First-principles data

p(2×2) buckled-dimer reconstruction of clean Si(100), band of the rock of CH3 bonded to Si (mixed with the antisymmetric Si-C stretch of CH3 bonded to Si; the 3rd highest in wavenumber of 3 such; 2 modes per cell) at the reacting site after the step SiMe3Cl → SiMe3* + Cl*, 1.2 nm² cell / PBEsol (remark: not checked against measurements; the product may have lower forms) / IR intensity per cell with the field normal to the surface: 0.0 km/mol
Ru(0001), with a quarter layer of O in hcp hollows (2×2), band of the Ru-C stretch of CH3 bonded to Ru (one mode per cell) at the reacting site after the step InMe3 → InMe2* + Me*, 1.0 nm² cell / r²SCAN+rVV10 (remark: not checked against measurements; the product may have lower forms) / IR intensity per cell with the field normal to the surface: 2.0 km/mol
(101) surface of α-cristobalite SiO2 with 4.9 Q³ silanols/nm², band of the bend of OH bonded to Si (mixed with the Si-O stretch of OH bonded to Si; the lower in wavenumber of 2 such; one mode per cell) at the reacting site before the step O-SiMe3* + AlMe2(OiPr) → O-AlMe(OiPr)* + SiMe4 (earlier: SiMe3(NMe2) binds at O-H and loses NMe2 as HNMe2), 1.6 nm² cell / PBEsol (remark: not checked against measurements) / IR intensity per cell with the field normal to the surface: 9.0 km/mol
hydroxylated monoclinic HfO2(001), with 7.6 bridging OH per nm², band of the O-H stretch of OH bonded to two Hf (one mode per cell) at the reacting site before the step O-H* + (O)2HfCl2* → (O)3HfCl* + HCl (earlier: HfCl4 binds at O-H and loses Cl as HCl, then the grafted group loses Cl as HCl to another O-H; one surface proton had also moved), 1.1 nm² cell / r²SCAN+rVV10 (remark: not checked against measurements) / IR intensity per cell with the field normal to the surface: 7.2 km/mol